Task: estimate the HSE06 + SOC result for AuSb2S2 (P21/m).
Answer: S (undoped, third-best conducting axis, 300 K) 5 μV K⁻¹, S (undoped, third-best conducting axis, 600 K) 8 μV K⁻¹ and S (undoped, third-best conducting axis, 900 K) 10 μV K⁻¹

Q: What does DFT-r2SCAN give for manganese distannide (MnSn2) (I4/mcm) (at 300 kelvin) (remark: metallic, and in good metals electrons carry most of the heat; the lattice part leaves out scattering by electrons, so may be too high)?
A: The κe at room temperature (Wiedemann–Franz, PBEsol) is 13 W m⁻¹ K⁻¹, the lattice thermal conductivity along the a axis is 2.2 W m⁻¹ K⁻¹, the b-axis lattice thermal conductivity is 2.2 W m⁻¹ K⁻¹ and the κph ∥ c is 2.7 W m⁻¹ K⁻¹.